First-principles data

formula  case  theory  shift of the vacuum level from the unmodified surface (against the potential deep in the slab) [eV]
initially bare monoclinic WO3(001), after adsorbing 5.5 HCl per nm²  1.08 nm² cell  HSE06//r²SCAN+rVV10  -0.08